First-principles data

Q: What does r2SCAN give for the (100) surface of RbNaSe [P4/nmm] (12.0 Å film)?
A: The electron affinity is 1.69 eV.

Q: What does AM05 give for Ba4Ca5Sr4(100) surface [I4/m] (7.4 Å slab)?
A: The work function is 0.60 eV.

Task: estimate the PBEsol result for a (110)-cut slab of Ge4MoTi (ca. 8 Å thick, in the ordered crystal's own setting, outermost Ge sites occupied by Si).
Answer: mean distance to the nearest neighbour 2.521 Å, height between the outermost atoms 7.497 Å and distance from a replaced site to the nearest atom of the rest of the film 2.426 Å

Task: estimate the WC result for Ni4PtSc5(110) surface [P4/mmm] (8.9 Å slab).
Answer: computed band gap 0.00 eV

Task: estimate the PET-OMat-S (machine-learned potential) result for CdHRb2Sb(010) surface [P21/m] (9.4 Å slab).
Answer: surface energy 0.23 J/m2

Q: What does HSE06 give for a neutral Pt vacancy (site 1 of 3) in La2ScPt4Al3 [P-4m2] (30-atom cell)?
A: The density of states within about 0.4 eV of the Fermi level is 0.532 states/eV per atom.

Task: estimate the PBEsol result for NiRh4(001) surface [Immm] (13.2 Å slab).
Answer: work function 4.91 eV

Task: estimate the r2SCAN result for a neutral Mg vacancy in MgCd2HgTe4 [Amm2] (32-atom cell).
Answer: computed widest gap near the Fermi level 0.814 eV and computed gap between filled and empty levels 0.000 eV

Q: What does r2SCAN+D3(BJ)-ATM give for substitutional barium on the potassium site (Ba(K)) (site 1 of 2) in I6K2ScTl [R3] (1 in every 8 substituted)?
A: The net spin moment of the cell is 1 μB and the largest spin moment on one atom is 0.258 μB.

Q: What does PBEsol give for CoSnY(100) surface [Pnma] (3.6 Å slab)?
A: The computed band gap is 0.00 eV.

Task: estimate the vdW-DF-C09 result for a sheet of ZnMoO4 [C2/c] (2 layers).
Answer: electron affinity 5.14 eV

Task: estimate the PBEsol result for TiSi [Cmmm].
Answer: density of states within about 0.2 eV of the Fermi level 0.538 states/eV per atom and mean Fermi velocity 4.352 10⁵ m/s

Task: estimate the WC result for substitutional sodium on the potassium site (Na(K)) in BrF4K [I4/mcm] (1 in every 4 substituted) (remark: doubtful: it includes the strain energy of another functional's geometry).
Answer: substitution energy 0.56 eV

Q: What does rev-vdW-DF2 give for Ca2In6Mg [P-3m1]?
A: The computed band gap is 0.00 eV.

Q: What does PBEsol give for substitutional tin on the niobium site (Sn(Nb)) in Na2NbO4Tl [I-42m] (1 in every 4 substituted)?
A: The net spin moment of the cell is 1 μB and the largest spin moment on one atom is 0.120 μB.

Q: What does HSE06 give for a neutral copper vacancy defect (Vac(Cu)) (next to 8 Al and 3 Pt) in Al6Cu2NiPt [P3m1] (calculated in a cell of 30 atoms)?
A: The density of states within about 0.4 eV of the Fermi level is 0.166 states/eV per atom.